compound	case	theory	remark	result
CH3C(C)C(CH)CH3/Ru(0001) adsorption system	-	RPBE//rev-vdW-DF2	the same calculation in rev-vdW-DF2 missed its lab check	formation energy referenced to gas-phase CH4 and H2 5.99 eV
CH3C(O)CHCHCHCH/Rh(211) adsorption system	-	optB88-vdW//rev-vdW-DF2	the same calculation in rev-vdW-DF2 missed its lab check	formation energy taking CH4(g), H2O(g) and H2(g) as reference states 4.54 eV
Cl_O in low-density a-InGaZnO4 (4.75 g/cm³)	Fermi energy at the conduction band edge, ½Cl2 and ½O2 reference states, O site formerly bound to Ga (1.83 Å), Zn (2.00 Å), In (2.06 Å)	HISS	a learned potential made the glass; not checked against measurements; one site in one model	formation energy at charge +1 2.18 eV
CHCCHCHCO/Mo(110) adsorption system	-	rev-vdW-DF2	this method missed its lab check	formation energy taking CH4(g), H2O(g) and H2(g) as reference states 2.97 eV